Calculated properties

Crystal  Space group  Case  Functional  CQ(⁷³Ge) [MHz]  Site spin magnetisation (Voronoi-cell integration) [electrons]
rutile germanium dioxide  P4₂/mnm  N_O-Hᵢ associate, charge +1, spin 1/2, about Cs symmetry, nucleus: Ge with 5 O at 1.87 to 1.89 Å and 1 N at 1.95 Å, 1.95 Å from the atom with the most spin  r2SCAN on HSE06 geometries  -14.2  -0.009